| Compound | Space group | System | Functional | Remark | Result |
|---|---|---|---|---|---|
| amorphous SiO2 with 4.1 OH per nm² | - | trimethylindium adsorbed on a full inhibitor layer of (dimethylamino)trimethylsilane (bound by SiMe3(NMe2) + H* → SiC3H9* + C2H7N; 2.8 per nm²), 1.45 nm² cell, gas at 10 Pa | transition-state theory on r²SCAN+rVV10 | not checked against measurements; one patch of a glass that a learned potential made; the slab has a lower form; with estimated vibrations | log10 θ_mol,eq (fractional, non-reactive) at 250 °C -7.3 |
| silver (100) surface, bare before adsorption, with 0.8 × 10¹⁴ Cl atoms/cm² adsorbed | - | reaction Cl(g) → Cl(surface), 1.33 nm² supercell | rev-vdW-DF2//r²SCAN+rVV10 | r2SCAN+rVV10 missed its lab check | mean energy change of the reaction on going from zero to this coverage -3.19 eV |
| amorphous In-Zn oxide (In:Zn = 1:3) | - | Zn atom (bonded to 4 O; 2.49 Å from the defect) at interstitial H (charge -1; as a hydroxyl; nearest metals Zn at 2.3 Å, Zn at 2.3 Å, Zn at 2.4 Å, Zn at 2.5 Å and Zn at 2.7 Å) | r2SCAN meta-GGA | not checked against measurements; a learned potential made the glass; it may ionize in a larger cell; metals trap two of the electrons, and in HSE06 such forms are almost never as stable as charge +1; includes a lasting rearrangement of the glass; without the cell's charged background, about 0.2 eV higher per unit of positive charge; with the core hole its sign may differ | initial-state Zn 1s core-level binding energy shift relative to the Zn average in the defect-free film -0.42 eV; initial-state chemical shift of the Zn 1s XPS binding energy from the same atom's defect-free value -0.17 eV |
| the aqueous cleavage of the Si-Si bond of SiH2(SiH3)-SiH3 (a cluster model of silicon) by H2F3⁻ | - | 3 further explicit waters, etchant at 1 mol/L, associative path | LC-ωPBE-D3(BJ)/SMD//B3LYP-D4 | this method missed its lab check | overall free-energy barrier ΔG‡ (25 °C, largest climb from the reactants or any earlier minimum) 115.8 kJ mol⁻¹; log10 of the pseudo-first-order Eyring rate constant per bond in s⁻¹ at 25 °C and 1 mol/L etchant -7.5 |
| indium gallium zinc oxide (InGaZnO₄) | P2/m | Au_Ga defect, no cation disorder, lowest-energy defect geometry at each charge | DD-r²SCAN | not checked against measurements | defect relaxation volume in charge state -1 at E_F = E_VBM 10.2 Å³; Ω_rel for q = -1 with E_F at the conduction-band minimum 6.5 Å³ |
| the gas-phase oxidative addition WCp2 + NH3 → WH(NH2)Cp2 | - | - | transition-state theory with Eckart tunneling on PBE0-D3(BJ)//ωB97X-D3(BJ) | the same calculation in ωB97M-V missed its lab check on rates; needs a change of spin, so may be far slower; may be far slower at low pressure; strong spin-orbit coupling is left out | log10(k_∞/cm³ molecule⁻¹ s⁻¹) at 100 °C on the singlet surface -18.3; log10(k_∞/cm³ molecule⁻¹ s⁻¹) at 200 °C on the singlet surface -17.4; log10(k_∞/cm³ molecule⁻¹ s⁻¹) at 300 °C on the singlet surface -16.8; log10(k_∞/cm³ molecule⁻¹ s⁻¹) at 400 °C on the singlet surface -16.3 |
| dissociative ionization of gaseous WH₃ into WH₂ + H⁺ + 2 e⁻ by electron impact | - | - | ωB97M-V//ωB97X-D3(BJ) | not checked against measurements | E_th (thermochemical, 0 K) 16.38 eV |
| reaction RhCp(CO)2(g) + 17/14 Al(CH3)3(g) + 1/2 H2(g) → RhAl(s) + 3/14 Al(CH3)2Cp(g) + CpH(g) + 2 CO(g) + 15/7 CH4(g) | - | - | r²SCAN+rVV10//rev-vdW-DF2 | this method missed its lab check, putting depositions too far uphill | reaction energy (electronic) -1.81 eV; free energy of reaction, ΔG_r, at 200 °C and a partial pressure of 1 bar for each gas -3.14 eV; free energy of reaction, ΔG_r, at 300 °C and a partial pressure of 1 bar for each gas -3.42 eV; free energy of reaction, ΔG_r, at 400 °C and a partial pressure of 1 bar for each gas -3.68 eV |
| a free-standing (112) film of 16 cation layers cut from tetragonal (P42/nmc) Hf0.5Zr0.5O2 | - | indexed on a 3.6 × 3.6 × 5.2 Å cell, Hf and Zr in alternate planes, bare | one-shot HSE06 on r²SCAN+rVV10 orbitals and geometries | not checked against measurements | E(parent bulk) − E(monoclinic P21/c bulk) 125.9 meV per cation |
| clean (110) surface of tungsten | - | tricarbonyl(trimethylenemethane)ruthenium adsorbed on a full inhibitor layer of ethanol (bound by EtOH → C2H5O* + ½ H2; 6.7 per nm²), surface cell area 1.48 nm² | r²SCAN+rVV10 | not checked against measurements | ΔE_ads for the molecularly adsorbed state (negative = stable) -0.41 eV |
| amorphous WO₃ with 4.1 × 10¹⁴ OH/cm² (model of W native oxide) | - | reaction Ru(dmpd)2 → C14H21Ru* + H* (by C-H scission; Ru(dmpd)2 = bis(2,4-dimethylpentadienyl)ruthenium), 1.46 nm² surface unit cell, gas-phase pressure of 10 Pa | transition-state theory on optB88-vdW//r²SCAN+rVV10 | r2SCAN+rVV10 missed its lab check on sticking probabilities; a higher saddle may lie on the way; a structure isn't fully relaxed; an unconfirmed saddle; an upper limit; one patch of a glass that a learned potential made; the product can fall back, so it assumes a further step that takes 1 s; with estimated vibrations | log₁₀ of the net reaction rate per surface site (s⁻¹) at 150 °C, side reactions ignored -18.6; log₁₀ of the net reaction rate per surface site (s⁻¹) at 250 °C, side reactions ignored -17.2; log₁₀ of the net reaction rate per surface site (s⁻¹) at 350 °C, side reactions ignored -16.6; log₁₀ of the net reaction rate per surface site (s⁻¹) at 450 °C, side reactions ignored -16.2 |
| 2H-WSe2 (P63/mmc) with P on 6.25% of the Se sites (2.0×10²¹ cm⁻³) | - | bulk layered crystal, periodic array of neutral dopants, at the undoped r2SCAN+rVV10 lattice, no spin-orbit coupling | LAK on r²SCAN+rVV10 geometries | the same calculation in HSE06 missed its lab check; the sampled k-points may miss some valleys | hole effective mass from the plasma frequency (undoped host in jellium, same p) 0.886 m_e; unscreened plasmon energy of the undoped host at matched hole density in a homogeneous neutralizing background 1.77 eV |
| bare Mo(110) | - | reaction HfCl4 → HfCl3* + Cl* at a full inhibitor layer of acetic acid (bound by AcOH → C2H3O* + O* + ½ H2; 3.9 per nm²), 1.54 nm² cell | rev-vdW-DF2//r²SCAN+rVV10 | not checked against measurements | energy of the adsorbed products relative to the separated reactants -1.99 eV |
| the (21-31) twin boundary in hcp Hf | - | - | r2SCAN meta-GGA | not checked against measurements; may depend on the cell's size; the boundary is a wide layer | work of separation into two free surfaces 3.27 J/m^2 |
| α-Al₂O₃(0001) (initially bare) after replacement of 7.3 O/nm² with 2 F per O | - | reaction O(surface) + 2 HF(g) → 2 F(surface) + H2O(g), 1.37 nm² supercell | rev-vdW-DF2//r²SCAN+rVV10 | not checked against measurements; a rebuilt layer, which a real surface needn't reach | mean energy change of the reaction on going from zero to this coverage -2.15 eV; avg. reaction energy, initial coverage 5.1 nm⁻², final coverage as stated -1.49 eV |
| β-Si₃N₄(0001) surface with 6.0 NH₂/nm² and 6.0 NH/nm² | - | reaction N-H* + SiMe3Cl → N-SiMe3* + HCl (first ligand exchange), 1.50 nm² supercell | r²SCAN+rVV10 | - | formed Si-N bond length in the final state (FS) 1.72 angstrom |